Calculated properties

| Crystal | Symmetry | Functional | Energy relative to the F-43m order [meV/atom] |
|---|---|---|---|
| BaSrNiAsO6 | P4/nmm | PBEsol | -11.04 |